r²SCAN on r²SCAN+rVV10 geometries predicts that intact adsorbed hexafluoroacetylacetone (enol) on OH-terminated m-HfO₂(001) (7.6 bridging OH nm⁻²) (coverage 0.95 per nm²) (remark: at best metastable, as a reacted form is lower) has an adsorption-induced vacuum level shift ΔE_vac (relative to the surface without adsorbate) of 0.16 eV.
r²SCAN ΔSCF on r²SCAN+rVV10 geometries predicts that a surface Al atom (bonded to F and 3 N; 1.7 Å below the adsorbate-free surface's top heavy atom) beside reacted SiH2Cl2 (split into ClH2Si (on Al and F) and Cl (on Al)) on AlN(0001) with 75% F coverage relative to the top-layer Al sites (coverage 1.00 per nm²) (remark: its lab check passed, but had no case like this; the slab has an unscreened polarization field; other products may be lower) has a relaxation contribution to the Al 2p3/2 chemical shift with respect to the substrate peak of 0.42 eV.
r²SCAN gives an O atom (bonded to 3 In; 3.09 Å from the defect) at interstitial H (charge +1; as a hydroxyl; nearest metals In at 2.6 Å, In at 2.6 Å, In at 2.9 Å, In at 3.4 Å and In at 3.5 Å) in amorphous oxide of In and Zn in the atomic ratio 2:1 (remark: not checked against measurements; a learned potential made the glass; without the cell's charged background, about 0.2 eV higher per unit of positive charge; with the core hole its sign may differ) an initial-state oxygen 1s core-electron binding energy minus its mean value in the film without defects of 0.06 eV and a defect-induced initial-state shift in the O 1s binding energy of the same atom of -0.05 eV.
HSE06 on r²SCAN geometries gives an O atom (bonded to 1 In and 2 Ga at 1.83 to 2.08 Å) in a-InGaZnO (In:Ga:Zn = 1:2:1) (defect-free, quenched sample 6) (remark: such values missed their lab check; a learned potential made the glass) a ¹⁷O QCC (C_Q) of 5.15 MHz.
r²SCAN + T-matrix gives a La substitutional on Al in zinc-blende aluminum arsenide (F4̄3m) (neutral) (remark: not checked against measurements) a ν_res, lowest resonant scattering frequency of phonons, sharp or broad, from phase shifts of 1.0 THz.
rev-vdW-DF2 predicts that an ordered monolayer of the phosphonic acid C11H26NO3P (R-PO(OH)2 → RPO3H* + ½ H2, R = 11-aminoundecyl) on (110) face of bare tungsten (4.72 molecules per nm², 1 per cell) (remark: not checked against measurements) has a grafting energy per molecule from the vapour onto the ungrafted surface (favourable when negative) of -3.83 eV, a monolayer formation energy per unit area from the uncoated surface and the gas (negative if favourable) of -18.1 eV/nm² and a substrate workfunction (WF) before SAM deposition of 5.07 eV.
r²SCAN predicts that the interstitial-interstitial C–O complex in RuAl (ruthenium aluminide) (Pm3̄m) (CsCl type structure, 108-site supercell, 4.21 Å apart, sharing no host neighbours, C beside 2 Al and 4 Ru, O beside 2 Al and 2 Ru) (remark: not checked against measurements) has a pair binding energy (positive when binding is favorable) of -0.011 eV.
RPBE//rev-vdW-DF2 predicts that the acetylacetonate complex Co(acac)2 adsorbed at the Al/Co-terminated (110) face of CoAl (acac: acetylacetonate) (remark: the same calculation in rev-vdW-DF2 missed its lab check; the program warned about an electronic state) has an adsorption energy E_ads (negative = bound) of 0.22 eV.
ωB97M-V//ωB97X-D3(BJ) predicts that the product complex of the gas-phase ligand exchange WH3Br2 + AlH3 → WH4Br + AlH2Br (doublet) (remark: not checked against measurements; strong spin-orbit coupling is left out) has a 298 K enthalpy referenced to the isolated reactants of -190.1 kJ mol⁻¹.
harmonic transition-state theory on r²SCAN+rVV10//rev-vdW-DF2 gives SiFI₂* → SiFI* + I* on the Mo/Si-terminated (110) surface of tetragonal MoSi₂ (remark: the same calculation in rev-vdW-DF2 missed its lab check on barriers) a log10 k_fwd (s⁻¹) at 200 °C of 10.6, a log10 k_fwd (s⁻¹) at 300 °C of 10.9, a log10 k_fwd (s⁻¹) at 400 °C of 11.2 and a log10(k_rev/s⁻¹) at 300 °C, per site at unit coverages of 12.6.
optB86b-vdW gives SnSSe (S/Sn/Se, bottom to top) atop monolayer SnS₂, AbC AcB stacking (sites lettered from the bottom, anions in capitals, strained to a common lattice) (remark: not checked against measurements; sensitive to the choice of valence shells) a vertical distance between the nearest atomic planes of adjacent layers of 2.928 Å.
ωB97M-V/SMD//B3LYP-D4 gives the SnO₂ cluster model Sn(OH)₃-OSn(OH)₃ in the intermediate state of its Sn–O bond-breaking reaction with F⁻ in water (3 further explicit waters, etchant at 1 mol/L, a path on which the metal first binds the new group; at this point: with the bond whole and a new group other than water on the metal) a Wiberg bond index of the Sn–O bond to the leaving group of 0.42 and a charge of the departing O atom in the intrinsic atomic orbital basis of -0.86 e.
r²SCAN on HSE06 geometries predicts that antisite N on the B sublattice adjacent to a vacancy on the B sublattice in h-boron nitride (at the measured lattice, charge +1, spin 1, about C2v symmetry, nucleus: N with 3 B at 1.42 to 1.44 Å, 2.91 Å from the atom with the most spin, mean of 2 alike) has a quadrupolar coupling constant C_Q for nitrogen-14 of -0.18 MHz and a Voronoi spin population of the atom of 0.026 electrons.
HSE06 ΔSCF on r²SCAN geometries predicts that an O atom (neighbours Ga at 1.91 Å (which has 5 O), Zn at 1.93 Å (4 O), Zn at 2.05 Å (4 O), Zn at 2.08 Å (4 O); 2.76 Å from the defect) at interstitial H (charge -1; as H on metal; nearest metals Zn at 1.6 Å, Ga at 2.6 Å, Zn at 2.7 Å, Zn at 3.0 Å and Ga at 3.0 Å) in amorphous oxide of Ga and Zn in the atomic ratio 1:5 (remark: not checked against measurements; a learned potential made the glass; usually not the lowest form at this charge; includes a lasting rearrangement of the glass; without the cell's charged background, about 0.2 eV higher per unit of positive charge) has an O 1s XPS binding energy shift vs. the mean over O atoms in the defect-free film of 0.18 eV.
RPBE//rev-vdW-DF2 gives the reaction Rh(MeCp)(chd)* → Rh(cyclo[C(CH2)CHCHCHCH])(chd)* + H* on Rh(111) precovered with 5.7 NH per nm² (1.57 nm² cell, chd: 1,3-cyclohexadiene) (remark: the barrier may be far too high, as the path may not begin at the reactant's lowest pose; the reactant is unbound in this method, so this means little) a transition-state energy relative to the adsorbed reactant of 2.05 eV.
TASK predicts that Ga on As's site near the interface of Al2O3 on In0.5Ga0.5As(110) (0.7 Å into the In0.5Ga0.5As from interface 1, the upper (110) face of In0.5Ga0.5As against Al2O3, at a site bonded to 1 Al + 2 Ga + 1 In) (remark: one site in one model; includes a wider rearrangement of the stack; the same calculation in HSE06 missed its lab check) has an effective electron correlation energy, U_eff, of the defect in charge state +1 of 0.23 eV.